DFT results

(100) surface of β-ZrF4, ligand transfer F* + HI → I* + HF, which hands I to a top Zr atom (originally bonded to 6 F), 1.54 nm² slab cell
functional: HSE06-D3(BJ)//r2SCAN+rVV10
remark: not checked against measurements
adsorption energy before reaction (negative if bound): -0.59 eV
reaction energy (from the separated reactants to the separated products): 0.22 eV
reaction energy (from the separated reactants to the adsorbed products, before desorption): -0.16 eV
desorption energy of the gaseous product: 0.38 eV

reaction cyclo[CH2CH2CHCHCH]* → CpH* + H* on Ni-terminated δ-Ni2Si(100) (axes b < a < c)
functional: rev-vdW-DF2
remark: this method missed its lab check
activation barrier from the adsorbed reactant: 0.15 eV

4H-silicon carbide (space group P63mc), Na on the C site, polytype 4H, h site, charge q = +3, relaxed off-site into a configuration resembling Na_i–V_C, free-carrier scattering omitted, directional average
functional: HSE06 (partly with r2SCAN force constants) + T-matrix and Boltzmann transport
remark: the same calculation in r2SCAN missed its lab check on dopants that give free carriers; the defect's scattering is probably a little low; from a small supercell, whose images affect the defect strongly
lattice thermal conductivity at 300 K (1e17 defects/cm³): 468 W/(m K)
lattice thermal conductivity at 300 K (1e18 defects/cm³): 440 W/(m K)
lattice thermal conductivity at 300 K (1e19 defects/cm³): 317 W/(m K)
lattice thermal conductivity at 300 K (1e20 defects/cm³): 132 W/(m K)

BiNa (space group P4/mmm), r2SCAN-relaxed structure
functional: LAK + Boltzmann transport with a constant mean free path
remark: the same calculation in r2SCAN missed its lab check; without dispersion, so weakly bound layers or chains may lie too far apart; the lattice has imaginary phonons at 295 K in one or more functionals; so anisotropic that a polycrystal's value can lie far from the mean
apparent carrier density from the size of the mean Hall coefficient at 295 K: 3.75 ×10²² cm⁻³
Hall mobility at 295 K per nm of mean free path: 1.35 cm²/(V s)

2H-tungsten diselenide, Sn on the W site, optimal growth conditions for doping, Sn at -0.58 eV and W at -1.09 eV on a chemical-potential scale where the pure elements are 0
functional: r2SCAN+rVV10 with HSE06 band edges
remark: not checked against measurements
formation energy with Fermi level at valence band top (charge +1): 3.55 eV
formation energy with Fermi level at valence band top (charge 0): 3.67 eV
formation energy with Fermi level at valence band top (charge -1): 4.24 eV
formation energy with Fermi level at valence band top (charge -2): 5.31 eV
formation energy with Fermi level in mid gap: 3.49 eV

Sb(OH)3 + C6H8O7 = Sb(C6H6O7)(OH) + 2 H2O (aqueous), ligand, in any protonation state: citrate
functional: PBE0-D3(BJ)/SMD//B3LYP-D4 with no outer waters
remark: not checked against measurements, and ωB97M-V/SMD's mean absolute error on binding constants is 8.1 log units
log10 of the equilibrium constant at 25 °C: 4.7

SiH3N(CH3)2* dissociation into N(CH3)2* + SiH3* on the silicon-terminated (210) surface of TiSi (b < c < a setting)
functional: r2SCAN+rVV10//rev-vdW-DF2
remark: not checked against measurements
reaction energy (each species adsorbed separately): 0.13 eV

C (carbon) (space group Fd-3m), H interstitial, lowest formation energy configuration for each q
functional: HSEsol
relaxation volume (charge -1, Fermi level at the valence band top): 5.3 Å³
relaxation volume (charge -1, Fermi level at the conduction band bottom): 4.4 Å³
slope of the formation energy with tensile biaxial strain in the (001) plane (charge -1, Fermi level at the valence band top): -275 meV/%
slope of the formation energy with tensile strain under uniaxial stress along [110] (charge -1, Fermi level at the valence band top, minimum over orientations): -271 meV/%
slope of the formation energy with tensile strain under uniaxial stress along [110] (charge -1, Fermi level at the valence band top, maximum over orientations): -2 meV/%

HfAl2O5 with an amorphous structure, reaction Al-O + H2O → Al-OH + H-O of one molecule with one Al-O bond, one 1.73 Å bond screened for low saddle-point and product energies, nearest neighbours 4 O for the attacked Al and 3 Al for the leaving O, whose remaining bonds lie 116° and 125° from this one
functional: r2SCAN+rVV10
remark: a learned potential made the glass; other bonds change too; the molecule falls apart with next to no barrier; the attacked bond doesn't fully break
zero-point correction to the reaction energy (from the free gas and the empty glass): 0.13 eV

OH-terminated amorphous SiO2 (4.1 OH nm⁻²), reaction O-H* + RuCp2 → O-Ru(C5H5)* + CpH (RuCp2 = bis(cyclopentadienyl)ruthenium) at a full inhibitor layer of butylphosphonic acid (bound by BuPO3H2 + OH* → PC4H10O3* + H2O; 3.4 per nm²), less one molecule per cell,, in-plane cell area 1.45 nm², pressure of the gas 10 Pa
functional: transition-state theory on r2SCAN+rVV10
remark: not checked against measurements; an unconfirmed saddle; one patch of a glass that a learned potential made; the separated products may be too high; the slab has a lower form; with estimated vibrations
log10 of the net rate per site in s⁻¹, ignoring competing reactions (150 °C): -19.1
log10 of the net rate per site in s⁻¹, ignoring competing reactions (250 °C): -14.9
log10 of the net rate per site in s⁻¹, ignoring competing reactions (350 °C): -12.5

the gas-phase reaction HfCl3(OEt) → HfHCl3 + MeCHO
functional: PBE0-D3(BJ)
remark: not checked against measurements; the saddle lies below the separated products
activation enthalpy at 298 K (one step): 217.5 kJ/mol
activation entropy at 298 K and 1 bar (one step): -3 J/(mol K)

the gas-phase reaction As(NMe2)3 + HF → AsF(NMe2)2 + HNMe2
functional: ωB97M(2)//PBE0-D3(BJ)
remark: not checked against measurements
reaction enthalpy at 298 K: -49.2 kJ/mol

borophosphosilicate glass with three B and two P to 14 Si (modelled as Si28B6P4O75), reaction Si-O + NH3 → Si-NH2 + H-O of one molecule with one Si-O bond, at the bond with the lowest transition state found
functional: rev-vdW-DF2 on r2SCAN+rVV10 geometries
remark: barely checked against measurements; the glass is a bond-switching model; probably about 0.2 eV too low, to judge by coupled cluster on molecules
activation barrier (from the molecule's lowest state beside the bond): 0.61 eV

interstitial Ru in a-SiCN:H with 21 at.% H, defect charge +2, EF at mid-gap, mean over cells (lowest-energy site in each)
functional: PBEsol on r2SCAN geometries
remark: not checked against measurements; the glass is a bond-switching model; charge or spin leaves the guest in some cells; the guest binds to a flaw of the glass in some cells; the glass settled further in some cells; this method may prefer other sites
solution energy (against bulk Ru): 3.42 eV
solution energy (against a free Ru atom): -4.35 eV

(100)-oriented Si0.5Ge0.5 with a bare surface (tilted dimers, p(2×2) superstructure), surface Si atom (bonded to 3 Ge, and to C of the adsorbate; 0.4 Å below the adsorbate-free surface's top heavy atom) beside reacted AlEt3 (split into C4H10Al (on Ge) and C2H5 (on Si)), adsorption density 0.82 nm⁻²
functional: r2SCAN ΔSCF on r2SCAN+rVV10 geometries
remark: its lab check passed, but had no case like this; one random arrangement of the alloy; other products may be lower
core-level Si 2p3/2 binding energy (from the vacuum level of the adsorbate-free surface, calibrated to one measured line): 104.20 eV
core-level Si 2p3/2 binding-energy shift (relative to the substrate's own line): -0.01 eV
initial-state part of the Si 2p3/2 shift (relative to the substrate's own line): -0.16 eV
final-state (screening) part of the Si 2p3/2 shift (relative to the substrate's own line): 0.15 eV

LuSi (lutetium monosilicide) (space group Cmcm), native Si interstitial, lowest-energy non-dumbbell interstitial found, in an open site
functional: RPBE + dilute-defect thermodynamics with r2SCAN vibrations
remark: not checked against measurements
log10 of the equilibrium concentration per lattice site at 400 °C (stoichiometric crystal): -22.1
log10 of the equilibrium concentration per lattice site at 400 °C (0.2 at.% excess Lu): -32.9
log10 of the equilibrium concentration per lattice site at 400 °C (0.2 at.% excess Si): -15.2